Computed values

| crystal | case | method | remark | result |
|---|---|---|---|---|
| Hf<sub>0.5</sub>Zr<sub>0.5</sub>O<sub>2</sub>:Pb (Pca2₁, 6.25% cation-site substitution, 3.12% of O sites vacant for charge balance) | fully relaxed, one Hf<sub>15</sub>Zr<sub>15</sub>Pb<sub>2</sub>O<sub>62</sub> special quasirandom structure (SQS), single-domain, x_1 along the long axis and x_3 along P, with P referenced to fluorite | r²SCAN+rVV10 | not checked against measurements | elastic constant C11 351 GPa; elastic constant C22 343 GPa; elastic constant C33 343 GPa; elastic constant C23 112 GPa; elastic constant C13 99 GPa; elastic constant C12 126 GPa |
| polar orthorhombic (Pca21) Hf0.5Zr0.5O2 with Gd on 12.5% of the cation sites, Ge on 6.25% of the cation sites and compensating vacancies on 3.12% of the O sites | stress-free, one quasi-random Hf13Zr13Gd4Ge2O62 cell, single domain, axis 1 the long one and 3 along the polarization as counted from fluorite | HSE06 | not checked against measurements | elastic constant C11 307 GPa; elastic constant C22 363 GPa; elastic constant C33 360 GPa; elastic constant C23 122 GPa; elastic constant C13 98 GPa; elastic constant C12 125 GPa |
| Lu-doped wurtzite GaN with Lu on 8.33% of cation sites | (0001) film, biaxial strain ε = +2%, one Ga<sub>44</sub>Lu<sub>4</sub>N<sub>48</sub> quasirandom cell, no domain walls | r²SCAN+rVV10 | not checked against measurements | elastic constant C11 301 GPa; elastic constant C12 111 GPa; elastic constant C13 100 GPa; elastic constant C33 305 GPa; elastic constant C44 93 GPa |
| Mg/V co-substituted wurtzite AlN with cation-site fractions of 4.17% Mg and 2.08% V | zero external stress, random alloy modelled by one Al<sub>45</sub>Mg<sub>2</sub>VN<sub>48</sub> SQS, no domain walls | r²SCAN+rVV10 | not checked against measurements | elastic constant C11 391 GPa; elastic constant C12 139 GPa; elastic constant C13 109 GPa; elastic constant C33 359 GPa; elastic constant C44 117 GPa |
| polar orthorhombic (Pca21) ZrO2 with Ca on 3.12% of the cation sites and compensating vacancies on 1.56% of the O sites | (001) film at +2% biaxial strain, one quasi-random Zr31CaO63 cell, single domain, axis 1 the long one and 3 along the polarization as counted from fluorite | r²SCAN+rVV10 | not checked against measurements | elastic constant C11 251 GPa; elastic constant C22 347 GPa; elastic constant C33 338 GPa; elastic constant C23 106 GPa; elastic constant C13 75 GPa; elastic constant C12 76 GPa |
| wurtzite AlN with Be on 25% of the cation sites and Hf on 25% of the cation sites | stress-free, one quasi-random Al24Be12Hf12N48 cell, single domain | r²SCAN+rVV10 | not checked against measurements | elastic constant C11 259 GPa; elastic constant C12 128 GPa; elastic constant C13 119 GPa; elastic constant C33 244 GPa; elastic constant C44 105 GPa |
| Y,F-codoped polar orthorhombic HfO<sub>2</sub> (Pca2₁) with Y on 12.5% of cation sites and F on 6.25% of anion sites | fully relaxed, one Hf<sub>28</sub>Y<sub>4</sub>O<sub>60</sub>F<sub>4</sub> special quasirandom structure (SQS), single-domain, x_1 along the long axis and x_3 along P, with P referenced to fluorite | r2SCAN | not checked against measurements | elastic constant C11 374 GPa; elastic constant C22 386 GPa; elastic constant C33 384 GPa; elastic constant C23 131 GPa; elastic constant C13 115 GPa; elastic constant C12 145 GPa |
| Hf<sub>0.5</sub>Zr<sub>0.5</sub>O<sub>2</sub>:Sr (Pca2₁, 3.12% cation-site substitution, 1.56% of O sites vacant for charge balance) | film orientation (111), biaxial strain -3%, alloy model: one Zr<sub>16</sub>Hf<sub>15</sub>SrO<sub>63</sub> SQS, domain state: single, tensor axes: 1 = long axis, 3 = P direction from the fluorite reference | r²SCAN+rVV10 | not checked against measurements | elastic constant C11 430 GPa; elastic constant C22 386 GPa; elastic constant C33 360 GPa; elastic constant C23 124 GPa; elastic constant C13 139 GPa; elastic constant C12 180 GPa |
| polar orthorhombic Hf<sub>0.5</sub>Zr<sub>0.5</sub>O<sub>2</sub> (space group Pca2_1) with 12.5% of the cations replaced by Sc and 12.5% by Ta | fully relaxed, one Hf<sub>12</sub>Zr<sub>12</sub>Sc<sub>4</sub>Ta<sub>4</sub>O<sub>64</sub> special quasirandom structure (SQS), single-domain, x_1 along the long axis and x_3 along P, with P referenced to fluorite | r²SCAN+rVV10 | not checked against measurements | elastic constant C11 372 GPa; elastic constant C22 395 GPa; elastic constant C33 383 GPa; elastic constant C23 126 GPa; elastic constant C13 104 GPa; elastic constant C12 142 GPa |
| polar orthorhombic ZrO<sub>2</sub> (space group Pca2_1) with 6.25% of the cations replaced by Lu and 6.25% by Ta | fully relaxed, one Zr<sub>28</sub>Lu<sub>2</sub>Ta<sub>2</sub>O<sub>64</sub> special quasirandom structure (SQS), single-domain, x_1 along the long axis and x_3 along P, with P referenced to fluorite | PBEsol | not checked against measurements | elastic constant C11 359 GPa; elastic constant C22 372 GPa; elastic constant C33 359 GPa; elastic constant C23 125 GPa; elastic constant C13 111 GPa; elastic constant C12 143 GPa |
| HfO<sub>2</sub>:Sr (Pca2₁, 3.12% cation-site substitution, 1.56% of O sites vacant for charge balance) | film orientation (001), biaxial strain -1%, alloy model: one Hf<sub>31</sub>SrO<sub>63</sub> SQS, domain state: single, tensor axes: 1 = long axis, 3 = P direction from the fluorite reference | PBEsol | not checked against measurements | elastic constant C11 406 GPa; elastic constant C22 377 GPa; elastic constant C33 386 GPa; elastic constant C23 132 GPa; elastic constant C13 129 GPa; elastic constant C12 168 GPa |
| wurtzite GaN with Ca on 8.33% of the cation sites and Zr on 8.33% of the cation sites | (0001) film at -2% biaxial strain, one quasi-random Ga40Ca4Zr4N48 cell, single domain | r2SCAN | not checked against measurements | elastic constant C11 317 GPa; elastic constant C12 151 GPa; elastic constant C13 114 GPa; elastic constant C33 331 GPa; elastic constant C44 72 GPa |
| HfO<sub>2</sub>:Gd (Pca2₁, 6.25% cation-site substitution, 1.56% of O sites vacant for charge balance) | film orientation (111), biaxial strain +3%, alloy model: one Hf<sub>30</sub>Gd<sub>2</sub>O<sub>63</sub> SQS, domain state: single, tensor axes: 1 = long axis, 3 = P direction from the fluorite reference | PBEsol | not checked against measurements | elastic constant C11 197 GPa; elastic constant C22 329 GPa; elastic constant C33 334 GPa; elastic constant C23 86 GPa; elastic constant C13 38 GPa; elastic constant C12 55 GPa |
| w-Al<sub>0.75</sub>Sc<sub>0.25</sub>N with 6.25% Si and 2.08% compensating vacancies on the cation sublattice | (0001) film, biaxial strain ε = +1%, one Al<sub>32</sub>Sc<sub>12</sub>Si<sub>3</sub>N<sub>48</sub> quasirandom cell, no domain walls | LDA | not checked against measurements | elastic constant C11 309 GPa; elastic constant C12 141 GPa; elastic constant C13 123 GPa; elastic constant C33 197 GPa; elastic constant C44 104 GPa |
| wurtzite Al<sub>0.75</sub>Sc<sub>0.25</sub>N with substitutional Si (4.17% of cations) and substitutional C (4.17% of anions) | zero external stress, random alloy modelled by one Al<sub>34</sub>Sc<sub>12</sub>Si<sub>2</sub>C<sub>2</sub>N<sub>46</sub> SQS, no domain walls | HSE06 | not checked against measurements | elastic constant C11 335 GPa; elastic constant C12 150 GPa; elastic constant C13 129 GPa; elastic constant C33 239 GPa; elastic constant C44 110 GPa |
| HfO<sub>2</sub>:Sc (Pca2₁, 12.5% cation-site substitution, 3.12% of O sites vacant for charge balance) | film orientation (001), biaxial strain +2%, alloy model: one Hf<sub>28</sub>Sc<sub>4</sub>O<sub>62</sub> SQS, domain state: single, tensor axes: 1 = long axis, 3 = P direction from the fluorite reference | r²SCAN+rVV10 | not checked against measurements | elastic constant C11 273 GPa; elastic constant C22 364 GPa; elastic constant C33 359 GPa; elastic constant C23 110 GPa; elastic constant C13 80 GPa; elastic constant C12 83 GPa |
| Ca/Ti co-substituted wurtzite GaN with cation-site fractions of 16.7% Ca and 16.7% Ti | (0001) film, biaxial strain ε = 0%, one Ga<sub>32</sub>Ca<sub>8</sub>Ti<sub>8</sub>N<sub>48</sub> quasirandom cell, no domain walls | PBEsol | not checked against measurements | elastic constant C11 249 GPa; elastic constant C12 123 GPa; elastic constant C13 106 GPa; elastic constant C33 228 GPa; elastic constant C44 64 GPa |
| ZrO<sub>2</sub>:Bi (Pca2₁, 12.5% cation-site substitution, 3.12% of O sites vacant for charge balance) | fully relaxed, one Zr<sub>28</sub>Bi<sub>4</sub>O<sub>62</sub> special quasirandom structure (SQS), single-domain, x_1 along the long axis and x_3 along P, with P referenced to fluorite | HSE06 | not checked against measurements | elastic constant C11 240 GPa; elastic constant C22 324 GPa; elastic constant C33 324 GPa; elastic constant C23 112 GPa; elastic constant C13 71 GPa; elastic constant C12 104 GPa |
| w-Al<sub>0.67</sub>Sc<sub>0.33</sub>N with 6.25% Ti and 2.08% compensating vacancies on the cation sublattice | zero external stress, random alloy modelled by one Al<sub>28</sub>Sc<sub>16</sub>Ti<sub>3</sub>N<sub>48</sub> SQS, no domain walls | r2SCAN | not checked against measurements | elastic constant C11 297 GPa; elastic constant C12 155 GPa; elastic constant C13 130 GPa; elastic constant C33 170 GPa; elastic constant C44 112 GPa |
| wurtzite GaN with Mg on 4.17% of the cation sites and Sn on 4.17% of the cation sites | stress-free, one quasi-random Ga44Mg2Sn2N48 cell, single domain | PBEsol | not checked against measurements | elastic constant C11 329 GPa; elastic constant C12 125 GPa; elastic constant C13 92 GPa; elastic constant C33 360 GPa; elastic constant C44 87 GPa |
| Sc-doped wurtzite AlN with Sc on 25% of cation sites | (0001) film, biaxial strain ε = +2%, one Al<sub>36</sub>Sc<sub>12</sub>N<sub>48</sub> quasirandom cell, no domain walls | r²SCAN+rVV10 | not checked against measurements | elastic constant C11 311 GPa; elastic constant C12 133 GPa; elastic constant C13 126 GPa; elastic constant C33 200 GPa; elastic constant C44 120 GPa |
| polar orthorhombic (space group No. 29) Hf<sub>0.5</sub>Zr<sub>0.5</sub>O<sub>2</sub> co-substituted with Al (6.25% of cation sites) and Ce (3.12% of cation sites) plus compensating O-site vacancies (1.56% of O sites) | fully relaxed, one Zr<sub>15</sub>Hf<sub>14</sub>Al<sub>2</sub>CeO<sub>63</sub> special quasirandom structure (SQS), single-domain, x_1 along the long axis and x_3 along P, with P referenced to fluorite | LDA | not checked against measurements | elastic constant C11 365 GPa; elastic constant C22 383 GPa; elastic constant C33 365 GPa; elastic constant C23 130 GPa; elastic constant C13 126 GPa; elastic constant C12 155 GPa |
| ZrO<sub>2</sub>:Gd (Pca2₁, 18.8% cation-site substitution, 4.69% of O sites vacant for charge balance) | fully relaxed, one Zr<sub>26</sub>Gd<sub>6</sub>O<sub>61</sub> special quasirandom structure (SQS), single-domain, x_1 along the long axis and x_3 along P, with P referenced to fluorite | LDA | not checked against measurements; the polar phase is strongly distorted; a more distorted form of the stress-free polar phase is lower; linear only in small strains | elastic constant C11 296 GPa; elastic constant C22 384 GPa; elastic constant C33 378 GPa; elastic constant C23 141 GPa; elastic constant C13 108 GPa; elastic constant C12 131 GPa |
| La-doped wurtzite AlN with La on 8.33% of cation sites, filling adjacent (0001) planes one after another | Al<sub>44</sub>La<sub>4</sub>N<sub>48</sub> supercell, zero stress, monodomain | r²SCAN+rVV10 | not checked against measurements | elastic constant C11 339 GPa; elastic constant C12 130 GPa; elastic constant C13 108 GPa; elastic constant C33 325 GPa; elastic constant C44 85 GPa |
| HfO<sub>2</sub>:Mg (Pca2₁, 3.12% cation-site substitution, 1.56% of O sites vacant for charge balance) | film orientation (001), biaxial strain +1%, alloy model: one Hf<sub>31</sub>MgO<sub>63</sub> SQS, domain state: single, tensor axes: 1 = long axis, 3 = P direction from the fluorite reference | PBEsol | not checked against measurements | elastic constant C11 325 GPa; elastic constant C22 373 GPa; elastic constant C33 367 GPa; elastic constant C23 118 GPa; elastic constant C13 97 GPa; elastic constant C12 116 GPa |
| polar orthorhombic (space group No. 29) Hf<sub>0.5</sub>Zr<sub>0.5</sub>O<sub>2</sub> co-substituted with Ga (6.25% of cation sites) and Sc (6.25% of cation sites) plus compensating O-site vacancies (3.12% of O sites) | fully relaxed, one Hf<sub>14</sub>Zr<sub>14</sub>Ga<sub>2</sub>Sc<sub>2</sub>O<sub>62</sub> special quasirandom structure (SQS), single-domain, x_1 along the long axis and x_3 along P, with P referenced to fluorite | r2SCAN | not checked against measurements; a more distorted form of the stress-free polar phase is lower | elastic constant C11 305 GPa; elastic constant C22 369 GPa; elastic constant C33 368 GPa; elastic constant C23 127 GPa; elastic constant C13 92 GPa; elastic constant C12 118 GPa |
| Zn/Hf co-substituted wurtzite Al<sub>0.75</sub>Sc<sub>0.25</sub>N with cation-site fractions of 4.17% Zn and 4.17% Hf | zero external stress, random alloy modelled by one Al<sub>32</sub>Sc<sub>12</sub>Hf<sub>2</sub>Zn<sub>2</sub>N<sub>48</sub> SQS, no domain walls | r2SCAN | not checked against measurements | elastic constant C11 314 GPa; elastic constant C12 144 GPa; elastic constant C13 129 GPa; elastic constant C33 234 GPa; elastic constant C44 99 GPa |
| w-Al<sub>0.75</sub>Sc<sub>0.25</sub>N with 6.25% Zr and 2.08% compensating vacancies on the cation sublattice | (0001) film, biaxial strain ε = +3%, one Al<sub>32</sub>Sc<sub>12</sub>Zr<sub>3</sub>N<sub>48</sub> quasirandom cell, no domain walls | r2SCAN | not checked against measurements | elastic constant C11 275 GPa; elastic constant C12 126 GPa; elastic constant C13 122 GPa; elastic constant C33 144 GPa; elastic constant C44 124 GPa |
| w-GaN with 6.25% Zr and 2.08% compensating vacancies on the cation sublattice | zero external stress, random alloy modelled by one Ga<sub>44</sub>Zr<sub>3</sub>N<sub>48</sub> SQS, no domain walls | r2SCAN | not checked against measurements | elastic constant C11 326 GPa; elastic constant C12 130 GPa; elastic constant C13 97 GPa; elastic constant C33 345 GPa; elastic constant C44 87 GPa |
| polar orthorhombic ZrO<sub>2</sub> (space group Pca2_1) with 6.25% of the cations replaced by La and 6.25% by Ta | film orientation (001), biaxial strain -2%, alloy model: one Zr<sub>28</sub>La<sub>2</sub>Ta<sub>2</sub>O<sub>64</sub> SQS, domain state: single, tensor axes: 1 = long axis, 3 = P direction from the fluorite reference | LDA | not checked against measurements | elastic constant C11 430 GPa; elastic constant C22 396 GPa; elastic constant C33 397 GPa; elastic constant C23 159 GPa; elastic constant C13 157 GPa; elastic constant C12 203 GPa |
| wurtzite AlN with Sr on 8.33% of the cation sites and Sn on 8.33% of the cation sites | stress-free, one quasi-random Al40Sr4Sn4N48 cell, single domain | r²SCAN+rVV10 | not checked against measurements | elastic constant C11 324 GPa; elastic constant C12 128 GPa; elastic constant C13 107 GPa; elastic constant C33 315 GPa; elastic constant C44 94 GPa |
| polar orthorhombic (Pca21) HfO<sub>2</sub> with Ce on 6.25% of the cation sites | film orientation (001), biaxial strain -2%, alloy model: one Hf<sub>30</sub>Ce<sub>2</sub>O<sub>64</sub> SQS, domain state: single, tensor axes: 1 = long axis, 3 = P direction from the fluorite reference | r2SCAN | not checked against measurements | elastic constant C11 450 GPa; elastic constant C22 418 GPa; elastic constant C33 433 GPa; elastic constant C23 156 GPa; elastic constant C13 142 GPa; elastic constant C12 196 GPa |